Calculated properties

[SCAN] titanium(IV) oxide(B), (100) surface, 17.5 Å film (remark: doubtful: it includes the strain energy of another functional's geometry): surface energy γ = 0.97 J/m2 [lab value: TiO2 (rutile, P42/mnm): mean surface energy 2.2 J/m² (anhydrous surface)]
[PBE+D3(BJ)] TeO2 (tellurium(IV) oxide) [P43212, tetragonal], (001) surface, 9.3 Å film: surface energy γ = 0.92 J/m2
[PET-MAD-S 1.6 (machine-learned potential)] Al6Ag(11-20) surface [R-3, rhombohedral], 11.3 Å film: surface energy γ = 1.09 J/m2
[rev-vdW-DF2] TiMoAl6 [C2/m], (010) surface, 9.5 Å film (remark: doubtful: it includes the strain energy of another functional's geometry): surface energy γ = 1.99 J/m2
[PET-OMat-S (machine-learned potential)] tetragonal tungsten silicide(100) surface [I4/mmm, tetragonal], 8.1 Å film: surface energy γ = 2.55 J/m2
[PBE] ordered AlAs0.5Sb0.5(11-20) surface [R3m, rhombohedral], 10.6 Å film: surface energy γ = 0.55 J/m2
[PBEsol] WC-type tungsten mononitride(11-20) surface, 8.6 Å film (remark: doubtful: it includes the strain energy of another functional's geometry): surface energy γ = 2.08 J/m2
[MACE-MPA-0 (machine-learned potential)] VAlC2(10-10) surface [P63mc, hexagonal], 8.6 Å film: surface energy γ = 1.68 J/m2
[WC] Fe4Co [I4/mmm], (001) surface, 7.0 Å film (remark: doubtful: it includes the strain energy of another functional's geometry): surface energy γ = 3.02 J/m2
[LDA] AlGaNAs(11-20) surface [R3m, rhombohedral], 5.3 Å film (remark: doubtful: it includes the strain energy of another functional's geometry): surface energy γ = 0.66 J/m2
[PBEsol] layered hexagonal aluminium nitride(10-10) surface, 11.4 Å film: surface energy γ = 1.99 J/m2
[LDA] wurtzite aluminium arsenide(10-10) surface, 6.9 Å film: surface energy γ = 0.78 J/m2
[SevenNet-l3i5 (machine-learned potential)] Ca4CTeI2 [C2/m], (010) surface, 4.2 Å film: surface energy γ = 0.37 J/m2
[PET-OMat-S+D3(BJ) (machine-learned potential)] ordered K0.6Na0.4Cl(100) surface [Immm, orthorhombic], 8.3 Å film: surface energy γ = 0.39 J/m2
[LDA] LaCeMg2(110) surface [Fm-3m, cubic], 5.4 Å film (remark: doubtful: it includes the strain energy of another functional's geometry): surface energy γ = 0.84 J/m2
[PBEsol] Au3Mg2 [P-3m1], (0001) surface, 5.6 Å film: surface energy γ = 0.75 J/m2